First-principles data

crystal	space group	functional	result
Ca4MnO5	I4/m	DFT-HSE06	total magnetic moment per atom 0.00 Bohr magnetons per atom
monoclinic Li2TeS3	P21/c	r2SCAN+rVV10	E_f -0.81 eV per atom
(101)-oriented tetragonal La3Ge surface	P42/n	DFT-PBEsol	work function φ 2.92 eV
(111)-oriented orthorhombic Li2Nd3In4 surface	Amm2	DFT-r2SCAN	γ_surf 1.06 J/m²